Si on Al's site next to Zn on Al's site in α-Al2O3 [R-3c] (charge +1, spin 1/2, about C1 symmetry, nucleus: O with 3 Al at 1.86 to 1.95 Å and 1 Zn at 2.07 Å, with the most spin) was studied in DD-PBE0 on HSE06 geometries, where its ¹⁷O A<sub>iso</sub> equals -31.2 MHz, its ¹⁷O dipolar hyperfine coupling T (A∥ = a<sub>iso</sub> + 2T) equals -36.2 MHz, its C<sub>Q</sub>(¹⁷O) equals -3.66 MHz and its integrated spin magnetization in the atom's Voronoi volume equals 0.214 electrons.
The reaction I* + H* → HI(g) (recombinative desorption) at two top atoms that face each other across a trough (Si-I and Si-H) on Si(110) surface with its remaining dangling bonds terminated by H (1.25 nm² cell) was studied in r2SCAN+rVV10 (remark: not checked against measurements), where its energy change of reaction, final state = separated products equals 3.17 eV.
Within RPBE//rev-vdW-DF2, the reaction Al(dmap)(CH3)* → Al(CH3)* + dmap* on Al/Cu-terminated θ-CuAl2(101) (dmap: 1-dimethylamino-2-propoxide) (remark: this method puts whole depositions too far uphill) is found to have a reaction energy E<sub>rxn</sub>, non-interacting separate adsorbates of 0.54 eV.
Within r2SCAN, MgZnO<sub>2</sub> (Pmc2₁) with 6.25% Cl substitution for O (2.6×10²¹ cm⁻³) (ordered alloy, periodic array of neutral dopants, site beside 2 Mg and 2 Zn, at the undoped r2SCAN lattice, site symmetry m, no spin-orbit coupling) (remark: the same calculation in HSE06 missed its lab check; another form is close in energy, and other methods may prefer it) is found to have a theoretical E<sub>g</sub>(charged) − E<sub>g</sub>(neutral) for the undoped host with as many extra electrons in jellium of -0.062 eV, a blue shift of the absorption edge of the undoped host at the same electron concentration in jellium of 1.539 eV, an electron optical effective mass (undoped host, same electron concentration, jellium background) of 0.599 m0 and an unscreened plasma energy ħω_p of the undoped host at the same electron density in jellium of 2.47 eV.
an extra In atom in amorphous W2C (relaxed from the largest voids, mean over sites) was studied in RPBE on r2SCAN geometries (remark: the same calculation in r2SCAN missed its lab check; a learned potential made the glass; single hops understate the barrier to diffusion), where its single-hop diffusion barrier, easiest hop equals 2.55 eV.
S on O's site next to interstitial F in monoclinic HfO2 [P21/c] (in its lowest form at each charge) was studied in HSE06 (remark: not checked against measurements), where its variation in defect formation energy with Fermi level at the top of the valence band, charge state -1, isotropic volume change of -1.5% equals 174 meV, its variation in defect formation energy with Fermi level at the top of the valence band, charge state -1, isotropic volume change of +1.5% equals -150 meV, its ΔE<sub>form</sub> (-2% biaxial strain, (001) plane, q = -1, E<sub>F</sub> at VBM) equals 520 meV, its ΔE<sub>form</sub> (+2% biaxial strain, (001) plane, q = -1, E<sub>F</sub> at VBM) equals -470 meV, its ΔE<sub>f</sub> (q = -1, E<sub>F</sub> = E<sub>VBM</sub>) at -1% strain under uniaxial stress along [100] equals 48 meV and its ΔE<sub>f</sub> (q = -1, E<sub>F</sub> = E<sub>VBM</sub>) at +1% strain under uniaxial stress along [100] equals -58 meV.
Within HSE06, chlorine incorporated on the oxygen sublattice complexed with tantalum incorporated on the zirconium sublattice (Cl<sub>O</sub>–Ta<sub>Zr</sub>) in m-O<sub>2</sub>Zr (charge +1, spin 1/2, on the O site with 3 Zr at a mean 2.09 Å, about C1 symmetry, nucleus: Zr with 7 O at 2.05 to 2.26 Å, 3.49 Å from the atom with the most spin) (remark: hardly checked against measurements for such a metal; the isotropic part is numerically unsure by about 3 MHz; the isotropic part lacks core polarization) is found to have a ⁹¹Zr hyperfine interaction tensor eigenvalue closest to zero of -6.82 MHz, a zirconium-91 principal hyperfine coupling (intermediate in magnitude) of -8.28 MHz and a zirconium-91 principal hyperfine coupling (largest in magnitude) of -8.98 MHz.
amorphous indium gallium zinc oxide (In:Ga:Zn = 2:3:1 in atomic ratio) with interstitial chlorine (at a site where it rests at charge -1 as a chloride ion, with Cl bonded to In at 2.57 Å, In at 2.65 Å, In at 2.76 Å, Fermi level at the conduction band minimum, against ½Cl2) was studied in DD-PBE0 (remark: a learned potential made the glass; not checked against measurements; one site in one model), where its E<sub>f</sub> (q = -1) equals -1.36 eV.
A free-standing 0.63 nm diameter [100] nanowire of Ru2Al3 [I4/mmm] (7 atoms per repeat, as Al4Ru3) was studied in r2SCAN (remark: not checked against measurements; magnetic here, unlike the bulk, perhaps spuriously), where its excess energy with respect to bulk at 0 K with metallic ruthenium as the reference for surplus atoms equals 1.415 eV/atom and its surface energy per nominal area at 0 K (excess atoms referenced to Ru metal) equals 2.62 J/m^2.
Within r2SCAN, a Zn atom (bonded to 4 O; 3.75 Å from the defect) at an O vacancy with one H 3.2 Å away (charge -1; as H on metal; the missing O was bonded to 1 In, 1 Ga and 1 Zn; the metals nearest to the vacant site are In at 1.7 Å, In at 2.0 Å, In at 2.3 Å, Zn at 2.3 Å and Zn at 3.7 Å) in amorphous InGaZnO_x (In/Ga/Zn molar ratio 5/1/6) (remark: not checked against measurements; a learned potential made the glass; the structure isn't a minimum in HSE06; metals trap two of the electrons, and in HSE06 such forms are almost never as stable as charge +1; without the cell's charged background, about 0.2 eV higher per unit of positive charge; with the core hole its sign may differ) is found to have an initial-state Zn 1s binding energy relative to the average for zinc in the defect-free film of 0.05 eV and an initial-state contribution to the Zn 1s binding energy shift, referenced to the same atom with no defect present of -0.12 eV.
the reaction CO2* → CO* + O* on Al/Co-terminated CoAl(110) precovered with 6.6 CO per nm² (0.91 nm² cell) was studied in optB88-vdW//rev-vdW-DF2 (remark: the same calculation in rev-vdW-DF2 missed its lab check on clean surfaces' barriers; the layer rearranges into a higher form than its reference, and a lower one may exist), where its barrier height from the adsorbed reactant to the transition state equals 0.29 eV, its E<sub>a</sub>,rev (from separately adsorbed products) equals 1.72 eV and its transition-state destabilisation relative to the clean surface, both energies referenced to the gas (positive = less stable) equals 0.30 eV.
a bilayer of GaSe-type Ga2SSe (Se-Ga-Ga-S from the bottom) on GaS in AbbA AbbA stacking (sites lettered from the bottom, anions in capitals, strained to a common lattice) was studied in rev-vdW-DF2 (remark: not checked against measurements; sensitive to the choice of valence shells), where its stacking energy relative to AbbA BccB equals 59.20 meV per unit cell and its van der Waals gap (distance between facing atomic planes) equals 3.801 Å.